Relaxed structures from a DFT study of a Si vacancy near the interface of Al2O3 on Si(001)

They can include metastable forms and reference structures, such as a clean host or a free molecule. Learned potentials proposed many of the starting structures, and made any amorphous part.

A periodic cell (Al54H4O93Si103, charge +1, net moment 1 μB), relaxed in r2SCAN:
254
Lattice="10.8885 0 0 0 10.8885 0 0.0498 0.3116 31.9149" pbc="T T T"
O 1.446 4.274 0.075
O 4.028 7.126 0.132
Si 0.231 5.325 0.546
Si 5.099 5.952 0.546
Si 6.012 10.451 0.512
Si 8.372 2.604 0.561
Si 10.7 0.47 0.695
Si 2.564 3.233 0.733
Si 3.036 8.286 0.739
Si 7.747 8.79 0.674
Si 1.378 6.995 1.837
Si 6.87 1.369 1.864
Si 9.559 4.194 1.894
Si 6.798 7.002 1.863
Si 9.496 9.736 1.92
Si 1.435 1.579 1.978
Si 4.1 4.397 2.027
Si 4.313 9.707 2.022
Si 5.509 2.872 3.168
Si 8.201 5.619 3.18
Si 0.039 8.353 3.206
Si 2.846 0.187 3.254
Si 0.013 2.891 3.34
Si 8.209 0.176 3.388
Si 2.707 5.725 3.366
Si 5.543 8.301 3.402
Si 4.153 1.571 4.621
Si 6.847 4.247 4.558
Si 9.553 6.99 4.576
Si 1.431 9.713 4.587
Si 9.586 1.539 4.721
Si 1.385 4.282 4.669
Si 6.869 9.68 4.741
Si 4.104 7.037 4.75
Si 0.102 0.157 6.011
Si 5.473 0.199 6.031
Si 2.769 2.899 5.994
Si 8.188 2.93 5.991
Si 5.489 5.582 5.976
Si 0.021 5.653 5.986
Si 8.242 8.313 6.029
Si 2.76 8.45 6.085
Si 9.539 4.293 7.338
Si 6.831 6.958 7.344
Si 9.622 9.686 7.35
Si 1.438 1.545 7.406
Si 6.856 1.539 7.371
Si 4.136 4.222 7.36
Si 1.408 6.999 7.355
Si 4.098 9.859 7.515
Si 8.248 0.159 8.687
Si 5.525 2.906 8.723
Si 10.876 2.89 8.674
Si 2.77 5.596 8.683
Si 8.202 5.632 8.717
Si 5.455 8.326 8.7
Si 0.078 8.358 8.721
Si 2.777 0.391 9.018
Si 1.41 4.191 9.997
Si 9.589 6.993 10.039
Si 6.879 9.661 10.004
Si 9.567 1.507 10.095
Si 6.862 4.248 10.069
Si 4.122 6.936 10.071
Si 1.394 9.713 10.129
Si 2.755 2.59 11.142
Si 8.171 2.857 11.432
Si 0.044 5.58 11.37
Si 5.5 5.573 11.433
Si 2.734 8.27 11.419
Si 5.567 10.989 11.398
Si 8.208 8.291 11.46
Si 10.869 10.996 11.499
Si 4.126 4.007 12.539
Si 9.531 4.276 12.706
Si 4.141 9.678 12.652
Si 1.409 1.48 12.755
Si 6.816 1.486 12.818
Si 1.37 6.894 12.777
Si 6.875 6.929 12.84
Si 9.495 9.647 12.874
Si 2.806 5.401 13.916
Si 10.848 2.919 14.029
Si 5.409 2.831 14.144
Si 5.523 8.398 14.092
Si 2.831 10.971 14.062
Si 8.253 5.543 14.231
Si 10.868 8.235 14.176
Si 8.125 10.999 14.28
Si 4.121 6.899 15.173
Si 1.438 4.147 15.348
Si 1.422 9.643 15.368
Si 9.488 1.639 15.494
Si 6.79 4.167 15.518
Si 4.082 1.442 15.555
Si 9.581 6.906 15.684
Si 6.736 9.663 15.717
Si 0.427 0.561 16.422
Si 2.137 2.242 16.576
Si 5.656 5.886 16.622
Si 2.667 8.079 16.578
Si 0.507 5.764 16.749
Si 7.934 2.708 17.034
Si 7.959 8.072 17.027
Si 5.574 0.415 17.106
O 1.559 6.98 17.131
O 6.825 6.884 17.252
O 6.957 1.357 17.5
H 4.836 5.379 17.74
O 3.627 8.633 17.737
H 0.082 0.269 17.84
O 2.203 2.326 18.231
O 0.429 4.998 18.188
O 8.275 3.347 18.449
O 8.507 8.734 18.384
O 5.172 0.363 18.732
O 1.537 10.011 19.247
Al 1.625 0.837 19.3
Al 1.062 3.611 19.254
Al 7.025 0.871 19.419
Al 3.758 8.248 19.423
O 8.785 0.599 19.595
O 2.507 4.654 19.582
O 5.464 7.614 19.569
O 0.344 2.032 19.668
O 5.424 4.699 19.802
O 7.936 5.61 19.849
Al 1.178 6.036 19.751
Al 8.655 9.62 19.93
Al 6.272 6.151 20.026
O 2.269 7.461 19.971
Al 7.641 3.771 20.142
O 10.71 7.198 20.077
O 6.586 2.291 20.306
Al 0.883 8.774 20.339
O 6.911 10.145 20.298
Al 4.434 11.076 20.433
O 2.893 1.038 20.526
Al 9.835 1.587 20.627
Al 3.916 4.422 20.567
O 0.281 4.672 20.566
Al 9.142 6.62 20.701
O 4.291 9.375 20.686
O 10.198 9.629 20.78
Al 6.036 8.691 20.973
O 9.078 3.121 21.149
O 8.107 8.104 21.082
O 4.148 3.03 21.622
O 6.115 6.634 21.769
O 5.244 0.72 21.921
O 10.635 0.923 22.035
O 6.941 4.059 22.044
O 3.423 5.497 21.991
Al 2.82 1.915 22.067
Al 5.862 2.495 22.065
O 1.402 9.207 22.097
Al 10.465 4.429 22.15
O 9.102 5.679 22.228
O 1.535 3.128 22.367
Al 10.662 10.027 22.506
Al 4.667 6.468 22.746
O 6.237 9.136 22.735
O 7.381 1.667 22.898
Al 8.225 8.444 22.888
Al 6.686 10.928 22.916
Al 8.34 3.118 22.966
Al 2.195 4.649 22.978
O 0.74 5.61 23.05
Al 7.241 5.573 23.1
O 10.017 8.302 23.166
O 8.372 10.217 23.249
O 2.188 0.899 23.339
O 3.999 7.964 23.262
O 10.084 3.159 23.439
Al 2.446 8.773 23.408
Al 0.434 1.791 23.521
Al 10.924 6.994 23.948
O 5.31 2.729 23.966
O 5.506 5.566 23.973
O 7.674 7.147 23.956
O 10.767 10.822 24.238
O 7.97 4.347 24.306
Al 4.999 9.178 24.281
O 3.011 4.132 24.428
O 5.756 10.828 24.505
O 1.481 7.85 24.576
Al 4.774 4.206 24.71
O 3.224 9.766 24.718
Al 9.153 10.486 24.839
Al 2.174 0.449 25.095
Al 5.1 1.425 25.098
O 1.058 2.058 25.302
O 10.271 6.159 25.356
Al 8.887 5.064 25.594
Al 7.419 7.682 25.649
O 5.729 8.29 25.648
O 3.47 1.581 25.704
O 8.579 9.047 25.7
Al 2.334 3.164 25.858
O 8.574 0.61 26.19
Al 2.019 8.445 26.203
O 7.739 6.1 26.448
O 1.461 10.23 26.442
O 4.516 4.35 26.488
O 5.898 2.024 26.571
O 1.868 4.916 26.561
O 9.889 4.232 26.817
O 3.49 7.446 26.762
Al 0.298 5.752 26.918
Al 3.414 5.712 27.065
Al 7.378 1.378 27.187
O 0.817 7.527 27.187
Al 5.208 8.121 27.425
Al 8.25 9.76 27.365
O 2.754 2.897 27.739
Al 4.75 2.875 27.687
O 7.269 8.296 27.678
Al 0.43 10.876 27.745
Al 9.692 2.993 28.005
O 9.96 9.735 27.963
O 7.982 2.658 28.187
Al 7.633 6.597 28.175
O 7.076 10.895 28.229
O 10.641 1.536 28.342
O 5.676 6.552 28.274
O 4.705 9.434 28.392
O 9.454 6.9 28.539
Al 10.664 8.143 28.49
O 0.53 5.235 28.69
O 4.454 1.364 28.788
O 3.337 5.289 28.848
Al 1.927 4.205 28.864
O 1.811 10.955 28.948
Al 2.724 1.552 28.96
O 5.62 3.789 28.969
Al 5.476 10.763 29.131
O 7.977 5.236 29.306
Al 5.018 5.412 29.427
Al 7.304 3.647 29.538
Al 9.83 5.425 29.628
O 9.919 3.526 29.698
O 1.672 2.711 29.908
O 0.582 8.591 29.899
Al 10.875 2.092 30.183
Al 1.407 9.959 30.388
O 5.72 10.929 30.858
O 0.395 0.45 31.048
O 5.516 5.577 31.056
O 7.54 3.18 31.17
O 10.296 6.035 31.184
H 8.227 8.718 31.21
O 2.614 9.654 31.536
H 3.449 2.935 31.576
O 9.793 2.015 31.91

A periodic cell (Al54H4O93Si103, charge +1, net moment 1 μB), relaxed in r2SCAN:
254
Lattice="10.8885 0 0 0 10.8885 0 0.0498 0.3116 31.9149" pbc="T T T"
O 1.438 4.274 0.079
O 4.021 7.129 0.113
Si 8.371 2.603 0.544
Si 0.224 5.327 0.54
Si 5.091 5.958 0.534
Si 6.009 10.45 0.493
Si 10.704 0.47 0.68
Si 2.563 3.247 0.74
Si 3.033 8.289 0.725
Si 7.749 8.787 0.668
Si 6.852 1.37 1.832
Si 1.379 6.999 1.831
Si 9.55 4.194 1.878
Si 6.787 7.005 1.855
Si 9.508 9.733 1.908
Si 1.437 1.577 1.967
Si 4.095 4.425 2.039
Si 4.312 9.708 2.004
Si 5.509 2.877 3.144
Si 2.844 0.177 3.243
Si 8.192 5.618 3.164
Si 0.048 8.345 3.206
Si 8.188 0.176 3.345
Si 0.005 2.888 3.316
Si 2.698 5.756 3.385
Si 5.525 8.303 3.391
Si 6.843 4.245 4.54
Si 4.157 1.56 4.596
Si 1.381 4.275 4.648
Si 9.557 6.977 4.561
Si 1.446 9.712 4.605
Si 9.547 1.538 4.667
Si 6.871 9.662 4.714
Si 4.097 7.096 4.796
Si 0.034 0.147 5.941
Si 5.462 5.57 5.944
Si 5.529 0.225 5.965
Si 2.761 2.881 5.955
Si 8.19 2.924 5.969
Si 0.022 5.638 5.969
Si 8.244 8.3 6.005
Si 2.757 8.5 6.194
Si 1.428 1.455 7.29
Si 6.865 1.538 7.341
Si 4.122 4.219 7.319
Si 9.572 4.25 7.321
Si 6.842 6.917 7.296
Si 9.607 9.666 7.335
Si 1.394 6.983 7.356
Si 2.776 10.814 8.517
Si 8.233 0.141 8.666
Si 0.039 2.827 8.678
Si 5.459 2.852 8.677
Si 2.754 5.566 8.668
Si 8.194 5.559 8.726
Si 0.017 8.294 8.716
Si 5.544 8.194 8.77
Si 4.107 1.37 9.902
Si 1.398 4.192 10.015
Si 1.405 9.629 10.043
Si 6.862 9.671 10.016
Si 9.569 1.482 10.073
Si 6.825 4.189 10.056
Si 4.095 6.903 10.066
Si 9.544 6.947 10.051
Si 5.499 0.144 11.346
Si 2.739 2.748 11.304
Si 8.168 2.824 11.432
Si 0.033 5.571 11.362
Si 5.53 5.566 11.44
Si 2.74 8.264 11.424
Si 8.194 8.277 11.433
Si 0.035 10.996 11.441
Si 4.14 4.099 12.642
Si 9.525 4.258 12.7
Si 4.171 9.652 12.662
Si 6.814 1.449 12.818
Si 1.401 1.479 12.78
Si 1.363 6.891 12.775
Si 6.882 6.935 12.849
Si 9.516 9.652 12.829
Si 10.834 2.901 14.04
Si 2.804 5.453 13.977
Si 5.51 8.39 14.102
Si 2.843 10.957 14.05
Si 5.434 2.822 14.153
Si 8.259 5.536 14.224
Si 10.86 8.234 14.158
Si 8.137 11 14.261
Si 4.133 6.916 15.23
Si 1.428 4.146 15.355
Si 1.42 9.641 15.354
Si 9.486 1.622 15.505
Si 6.808 4.158 15.522
Si 4.085 1.435 15.552
Si 9.581 6.908 15.681
Si 6.752 9.651 15.713
Si 0.437 0.562 16.416
Si 2.143 2.241 16.571
Si 5.668 5.866 16.636
Si 2.663 8.095 16.596
Si 0.506 5.766 16.752
Si 7.943 2.7 17.036
Si 7.957 8.068 17.028
Si 5.581 0.405 17.1
O 1.559 6.982 17.137
O 6.836 6.867 17.267
O 6.957 1.355 17.5
H 0.108 0.263 17.835
H 4.87 5.324 17.752
O 3.602 8.675 17.76
O 2.204 2.324 18.227
O 0.425 5.003 18.194
O 8.508 8.726 18.388
O 8.278 3.339 18.453
O 5.178 0.354 18.728
Al 1.068 3.608 19.248
Al 1.624 0.834 19.296
O 1.523 10.011 19.254
Al 7.023 0.868 19.415
Al 3.752 8.251 19.432
O 8.785 0.597 19.591
O 2.513 4.653 19.572
O 5.457 7.614 19.562
O 0.345 2.032 19.664
Al 1.178 6.032 19.749
O 5.431 4.692 19.809
O 7.934 5.609 19.846
Al 8.653 9.619 19.927
Al 6.27 6.152 20.015
O 2.266 7.459 19.977
Al 7.635 3.771 20.139
O 10.707 7.192 20.078
O 6.585 2.287 20.306
Al 0.876 8.769 20.341
O 6.909 10.146 20.305
Al 4.439 11.071 20.428
O 2.898 1.033 20.517
Al 9.835 1.588 20.621
Al 3.917 4.418 20.562
O 0.296 4.664 20.572
Al 9.136 6.623 20.695
O 4.291 9.372 20.696
O 10.191 9.622 20.783
Al 6.038 8.684 20.974
O 9.076 3.122 21.146
O 8.1 8.102 21.08
O 4.148 3.027 21.618
O 6.11 6.636 21.761
O 5.239 0.719 21.922
O 10.633 0.922 22.029
O 6.94 4.056 22.043
O 3.42 5.491 21.987
Al 2.829 1.902 22.063
Al 5.861 2.493 22.061
Al 10.455 4.431 22.144
O 1.399 9.203 22.096
O 9.098 5.681 22.223
O 1.542 3.111 22.375
Al 10.661 10.027 22.503
Al 4.663 6.465 22.738
O 6.237 9.132 22.737
O 7.378 1.665 22.898
Al 8.224 8.443 22.885
Al 6.684 10.924 22.911
Al 8.339 3.114 22.964
Al 2.191 4.642 22.972
O 0.736 5.603 23.049
Al 7.24 5.571 23.094
O 10.015 8.3 23.164
O 8.372 10.216 23.245
O 2.193 0.883 23.332
O 3.998 7.961 23.258
O 10.083 3.159 23.434
Al 2.445 8.77 23.402
Al 0.441 1.796 23.507
Al 10.924 6.992 23.942
O 5.307 2.729 23.961
O 5.506 5.566 23.966
O 7.674 7.144 23.952
O 10.77 10.818 24.234
O 7.97 4.346 24.303
Al 5 9.173 24.276
O 3.01 4.137 24.428
O 5.754 10.825 24.501
O 1.482 7.843 24.569
Al 4.774 4.206 24.702
O 3.222 9.753 24.724
Al 9.156 10.484 24.832
Al 2.172 0.443 25.087
Al 5.099 1.423 25.089
O 1.058 2.056 25.292
O 10.271 6.161 25.352
Al 8.888 5.066 25.588
Al 7.421 7.68 25.642
O 5.732 8.287 25.643
O 3.468 1.577 25.695
O 8.58 9.045 25.696
Al 2.334 3.158 25.847
O 8.579 0.609 26.184
Al 2.026 8.447 26.19
O 7.739 6.101 26.445
O 1.459 10.229 26.435
O 4.521 4.352 26.481
O 5.898 2.023 26.562
O 1.868 4.909 26.567
O 9.891 4.235 26.811
O 3.493 7.443 26.753
Al 0.298 5.756 26.912
Al 3.417 5.711 27.054
Al 7.379 1.378 27.175
O 0.822 7.53 27.179
Al 5.209 8.119 27.416
Al 8.252 9.761 27.358
O 2.76 2.893 27.727
Al 4.753 2.876 27.677
O 7.27 8.299 27.676
Al 0.43 10.879 27.733
Al 9.693 2.994 27.995
O 9.961 9.738 27.958
O 7.983 2.659 28.175
Al 7.635 6.6 28.17
O 7.076 10.897 28.218
O 10.645 1.541 28.331
O 5.679 6.555 28.273
O 4.7 9.434 28.377
O 9.456 6.903 28.532
Al 10.667 8.146 28.48
O 0.53 5.24 28.685
O 4.457 1.365 28.781
Al 1.928 4.207 28.837
O 3.339 5.289 28.838
Al 2.728 1.554 28.949
O 1.812 10.958 28.936
O 5.622 3.789 28.96
Al 5.476 10.761 29.113
O 7.979 5.239 29.301
Al 5.018 5.411 29.419
Al 7.306 3.648 29.524
Al 9.832 5.428 29.619
O 9.921 3.527 29.689
O 1.679 2.717 29.897
O 0.583 8.591 29.892
Al 10.883 2.097 30.167
Al 1.407 9.962 30.373
O 5.717 10.913 30.84
O 0.397 0.455 31.032
O 5.509 5.569 31.052
O 7.54 3.176 31.154
O 10.296 6.041 31.176
H 8.221 8.703 31.206
O 2.608 9.662 31.529
H 3.463 2.967 31.586
O 9.792 2.013 31.903

A periodic cell (Al54H4O93Si103, charge +2), relaxed in r2SCAN:
254
Lattice="10.8885 0 0 0 10.8885 0 0.0498 0.3116 31.9149" pbc="T T T"
O 9.732 1.696 0.001
O 1.434 4.254 0.092
O 4.021 7.116 0.133
Si 0.222 5.31 0.548
Si 5.092 5.94 0.536
Si 6.01 10.433 0.51
Si 8.365 2.594 0.552
Si 10.692 0.465 0.682
Si 2.551 3.209 0.735
Si 3.028 8.275 0.735
Si 7.745 8.77 0.668
Si 1.372 6.981 1.832
Si 6.868 1.354 1.857
Si 9.545 4.18 1.894
Si 6.793 6.984 1.855
Si 9.496 9.722 1.904
Si 1.417 1.565 1.986
Si 4.096 4.377 2.011
Si 4.308 9.687 2.023
Si 2.837 0.171 3.243
Si 5.505 2.856 3.151
Si 8.196 5.608 3.177
Si 0.031 8.339 3.196
Si 10.881 2.882 3.342
Si 2.699 5.699 3.346
Si 8.21 0.159 3.373
Si 5.543 8.275 3.396
Si 6.839 4.225 4.547
Si 4.149 1.557 4.598
Si 9.55 6.977 4.572
Si 1.423 9.7 4.574
Si 9.573 1.518 4.724
Si 1.371 4.272 4.658
Si 4.095 7.002 4.729
Si 6.877 9.658 4.72
Si 0.101 0.142 6.006
Si 5.469 0.171 5.988
Si 2.757 2.881 5.962
Si 8.181 2.929 5.99
Si 0.015 5.643 5.983
Si 5.501 5.57 5.965
Si 8.246 8.302 6.025
Si 2.744 8.409 6.045
Si 4.084 4.229 7.335
Si 9.545 4.273 7.344
Si 6.836 6.943 7.34
Si 9.62 9.679 7.35
Si 1.444 1.541 7.393
Si 6.852 1.479 7.353
Si 1.397 6.994 7.351
Si 4.118 9.787 7.443
Si 5.593 2.989 8.597
Si 8.253 0.147 8.699
Si 10.892 2.88 8.683
Si 2.762 5.613 8.692
Si 8.206 5.623 8.708
Si 5.469 8.312 8.692
Si 0.079 8.359 8.72
Si 2.801 0.282 8.883
Si 1.397 4.218 10.005
Si 9.578 7.003 10.044
Si 6.863 9.666 10.012
Si 9.57 1.51 10.096
Si 6.855 4.245 10.097
Si 4.126 6.946 10.072
Si 1.416 9.716 10.13
Si 2.735 2.746 11.275
Si 5.52 0.13 11.364
Si 8.171 2.848 11.442
Si 0.029 5.601 11.381
Si 5.506 5.605 11.446
Si 2.742 8.276 11.428
Si 10.891 0.127 11.491
Si 8.207 8.312 11.463
Si 4.149 4.081 12.613
Si 9.524 4.284 12.71
Si 4.146 9.687 12.659
Si 1.414 1.494 12.778
Si 6.791 1.488 12.811
Si 1.364 6.912 12.783
Si 6.888 6.949 12.851
Si 9.505 9.669 12.867
Si 10.842 2.938 14.042
Si 2.795 5.45 13.963
Si 5.531 8.417 14.1
Si 2.84 10.982 14.073
Si 5.418 2.842 14.17
Si 8.256 5.555 14.242
Si 10.866 8.255 14.179
Si 8.122 11.014 14.272
Si 4.128 6.936 15.198
Si 1.434 4.159 15.363
Si 1.419 9.662 15.372
Si 9.48 1.651 15.492
Si 6.797 4.181 15.534
Si 4.081 1.453 15.569
Si 9.585 6.921 15.686
Si 6.745 9.681 15.721
Si 0.414 0.572 16.428
Si 2.132 2.249 16.588
Si 5.66 5.902 16.635
Si 2.664 8.11 16.597
Si 0.508 5.781 16.763
Si 7.936 2.72 17.047
Si 7.967 8.088 17.032
Si 5.579 0.428 17.119
O 1.558 7 17.124
O 6.835 6.899 17.245
O 6.96 1.371 17.502
O 3.627 8.663 17.75
H 0.056 0.27 17.837
H 4.842 5.391 17.751
O 2.204 2.331 18.237
O 0.431 5.011 18.193
O 8.518 8.749 18.382
O 8.29 3.358 18.455
O 5.176 0.369 18.737
O 1.526 10.022 19.239
Al 1.629 0.843 19.319
Al 1.058 3.62 19.268
Al 7.029 0.875 19.436
Al 3.769 8.25 19.432
O 8.789 0.607 19.598
O 2.504 4.66 19.588
O 5.475 7.621 19.56
O 0.344 2.037 19.67
O 5.417 4.71 19.799
Al 1.183 6.043 19.772
O 7.937 5.617 19.852
Al 8.66 9.627 19.938
Al 6.273 6.155 20.033
O 2.274 7.47 19.968
O 10.713 7.206 20.083
Al 7.651 3.78 20.156
O 6.59 2.303 20.306
Al 0.885 8.784 20.343
O 6.914 10.147 20.299
Al 4.439 11.075 20.445
O 2.899 1.038 20.534
Al 9.839 1.591 20.636
Al 3.916 4.428 20.573
O 0.277 4.679 20.572
Al 9.146 6.626 20.708
O 4.299 9.375 20.694
O 10.201 9.637 20.784
Al 6.047 8.687 20.981
O 8.111 8.111 21.083
O 9.083 3.125 21.156
O 4.153 3.034 21.622
O 6.112 6.651 21.767
O 5.253 0.726 21.924
O 10.641 0.928 22.04
O 6.945 4.068 22.044
O 3.424 5.503 21.995
Al 2.826 1.922 22.074
Al 5.866 2.502 22.069
O 1.408 9.212 22.097
Al 10.467 4.436 22.16
O 9.103 5.684 22.233
O 1.542 3.135 22.371
Al 10.667 10.031 22.512
Al 4.668 6.474 22.75
O 6.248 9.141 22.74
O 7.385 1.675 22.9
Al 8.228 8.451 22.894
Al 6.693 10.933 22.923
Al 8.345 3.123 22.974
Al 2.197 4.657 22.985
O 0.742 5.617 23.051
Al 7.246 5.578 23.107
O 10.021 8.307 23.167
O 2.191 0.903 23.34
O 4.004 7.971 23.264
O 8.381 10.224 23.254
O 10.089 3.165 23.446
Al 2.45 8.778 23.41
Al 0.439 1.796 23.525
O 5.311 2.735 23.964
O 5.511 5.571 23.972
Al 0.039 7.001 23.952
O 7.679 7.151 23.959
O 10.777 10.823 24.243
O 7.972 4.351 24.31
Al 5.003 9.182 24.285
O 3.012 4.146 24.44
O 5.763 10.832 24.508
O 1.485 7.854 24.578
Al 4.78 4.212 24.712
O 3.228 9.769 24.719
Al 9.163 10.486 24.844
Al 2.177 0.447 25.094
Al 5.104 1.429 25.094
O 1.06 2.059 25.306
O 10.279 6.161 25.359
Al 8.892 5.069 25.596
O 3.474 1.582 25.697
Al 7.425 7.686 25.652
O 5.735 8.295 25.651
O 8.588 9.046 25.705
Al 2.342 3.157 25.856
O 8.584 0.608 26.198
Al 2.023 8.447 26.204
O 1.467 10.23 26.443
O 4.528 4.355 26.489
O 7.745 6.105 26.451
O 5.902 2.022 26.57
O 1.872 4.904 26.595
O 9.891 4.237 26.821
O 3.495 7.448 26.759
Al 0.299 5.757 26.924
Al 3.426 5.716 27.063
Al 7.38 1.375 27.187
O 0.822 7.53 27.194
Al 5.213 8.123 27.425
Al 8.258 9.761 27.369
O 2.772 2.887 27.73
Al 4.758 2.874 27.684
O 7.272 8.301 27.683
Al 0.434 10.879 27.738
Al 9.691 2.994 28
O 9.968 9.738 27.973
O 7.983 2.655 28.186
Al 7.636 6.601 28.177
O 7.08 10.896 28.234
O 10.648 1.542 28.335
O 5.68 6.554 28.275
O 4.704 9.429 28.401
Al 10.669 8.145 28.498
O 9.453 6.907 28.553
O 0.525 5.241 28.698
O 4.463 1.362 28.794
Al 1.929 4.21 28.819
O 3.342 5.29 28.844
O 1.814 10.957 28.948
Al 2.734 1.553 28.955
O 5.623 3.786 28.969
Al 5.48 10.76 29.127
O 7.977 5.236 29.308
Al 5.022 5.409 29.418
Al 7.306 3.645 29.533
Al 9.827 5.424 29.627
O 9.915 3.521 29.7
O 1.68 2.722 29.893
O 0.583 8.586 29.916
Al 10.89 2.096 30.16
Al 1.411 9.96 30.382
O 5.715 10.914 30.863
O 0.402 0.459 31.045
O 5.514 5.568 31.052
O 7.528 3.176 31.171
O 10.281 6.022 31.196
H 8.226 8.695 31.208
H 3.426 2.885 31.588
O 2.606 9.659 31.551
